Calculated properties

Ru₉Pt (P6̄m2, No. 187), 2.5 GPa / DFT-r2SCAN / electronic density of states near the Fermi level (within about 0.2 eV): 0.841 states/eV per atom
TaNi₅ (P4/mmm, No. 123) / DFT-PBEsol / ΔE_f: -0.08 eV atom⁻¹